Computed values

* 4H-SiC in P63mc, pair made of Ti on the Si site and P on the C site, on the quasi-cubic site of C and the quasi-cubic site of Si, net spin 0 μB at charge +1 and 1 μB at charge 0: HSE06 + one-dimensional multiphonon theory (remark: from an extrapolated curve; depends on where the coupling is taken; such values missed their lab check badly, and real capture can be far faster) electron capture cross-section σn at 300 K via direct multiphonon emission, defect charge q = +1 before capture 1.1e-14 cm², electron capture cross-section σn at 150 K via direct multiphonon emission, defect charge q = +1 before capture 1.9e-14 cm², electron capture cross-section σn at 450 K via direct multiphonon emission, defect charge q = +1 before capture 1e-14 cm², direct multiphonon rate coefficient for electron capture at T = 300 K into the defect with initial charge q = +1 2.2e-07 cm³/s, apparent activation energy for thermally activated electron capture, from σn(T) near 300 K, capture at charge +1 -0.01 eV
* diamond cubic Si, pair made of a Sb substitutional and an As substitutional, spin magnetic moments of 1 and 0 μB in charge states +1 and 0, respectively: HSE06 + one-dimensional multiphonon theory (remark: it has rearranged away from the named sites; the pair isn't bound at some charges; one vibration describes it poorly; from an extrapolated curve; such values missed their lab check badly, and real capture can be far faster) direct nonradiative multiphonon hole capture cross section at T = 300 K, initial charge state 0 4.8e-15 cm², direct nonradiative multiphonon hole capture cross section at T = 150 K, initial charge state 0 5.4e-15 cm², direct nonradiative multiphonon hole capture cross section at T = 450 K, initial charge state 0 4e-15 cm², hole trapping coefficient at 300 K via direct multiphonon emission, trap charge state 0 prior to capture 7.5e-08 cm³/s, thermal activation energy of σp near 300 K, hole capture by the defect in charge state 0 -0.01 eV
* zinc blende GaAs in F-43m, As self-interstitial, M_tot = 0 μ_B at q = +1, M_tot = 1 μ_B at q = 0, metastable state at q = +1: DD-r2SCAN + one-dimensional multiphonon theory with HSE06 coupling (remark: such values missed their lab check badly, and real capture can be far faster) direct nonradiative multiphonon hole capture cross section at T = 300 K, initial charge state 0 3.7e-17 cm²
* monoclinic ZrO2 in P21/c, Pd on the Zr site, M_tot = 1 μ_B at q = -1, M_tot = 0 μ_B at q = -2, metastable state at q = -1: HISS + one-dimensional multiphonon theory with HSE06 coupling (remark: the carrier changes its orbital on the way; the host also self-traps holes; from an extrapolated curve; other routes probably dominate; such values missed their lab check badly, and real capture can be far faster) direct nonradiative multiphonon hole capture cross section at T = 300 K, initial charge state -2 1.3e-18 cm²
* β-Si3N4, pair made of C on the Si site and Al on the Si site, M_tot = 1 μ_B at q = 0, M_tot = 0 μ_B at q = -1, metastable state at q = -1: r2SCAN + one-dimensional multiphonon theory with HSE06 coupling (remark: from an extrapolated curve; other routes probably dominate; near or past the s-wave limit, so it only shows fast capture; such values missed their lab check badly, and real capture can be far faster) direct nonradiative multiphonon hole capture cross section at T = 300 K, initial charge state -1 7.6e-14 cm²
* alpha-quartz SiO2, pair made of S on the O site and F on the O site, M_tot = 1 μ_B at q = 0, M_tot = 0 μ_B at q = -1, metastable state at q = 0: HSE06 + one-dimensional multiphonon theory (remark: it has rearranged away from the named sites; one charge is never the lowest (negative U); one vibration describes it poorly; such values missed their lab check badly, and real capture can be far faster) electron capture cross-section σn at 300 K via direct multiphonon emission, defect charge q = 0 before capture 3.1e-14 cm², electron capture cross-section σn at 150 K via direct multiphonon emission, defect charge q = 0 before capture 4.4e-14 cm², electron capture cross-section σn at 450 K via direct multiphonon emission, defect charge q = 0 before capture 2.5e-14 cm², direct multiphonon rate coefficient for electron capture at T = 300 K into the defect with initial charge q = 0 5.1e-07 cm³/s, apparent activation energy for thermally activated electron capture, from σn(T) near 300 K, capture at charge 0 -0.01 eV
* monoclinic HfO2, pair made of the Cu interstitial and La on the Hf site, spin magnetic moments of 1 and 0 μB in charge states +1 and 0, respectively: r2SCAN + one-dimensional multiphonon theory with HSE06 coupling (remark: one vibration describes it poorly; the host also self-traps holes; from an extrapolated curve; depends on where the coupling is taken; such values missed their lab check badly, and real capture can be far faster) direct nonradiative multiphonon hole capture cross section at T = 300 K, initial charge state 0 4.3e-16 cm²